Simulation summary

We ran OFR2 on Sr₃In₂O₄Te₂ in #166 (6 GPa) and found that its density of states within about 0.4 eV of the Fermi energy is 0.278 states/eV per atom.
When AlNbCN in #187 is calculated with r2SCAN meta-GGA, the enthalpy of formation is -0.73 eV/atom.